Calculated properties

compound, space group, system, method, remark, net spin moment of the cell [μB], largest spin moment on one atom [μB]
SnZnAg₂S₃Te, "P1, no. 1", "bismuth dopant on a tellurium site, 1/5 substitution", PBEsol, "doubtful: the moment doesn't fit the electron count, so bands are partly filled on this k-mesh", 0.750, 0.158
In3Ga4P5As2, Cm, "neutral F interstitial, 42-atom cell", vdW-DF-cx, doubtful, 0.292, 0.068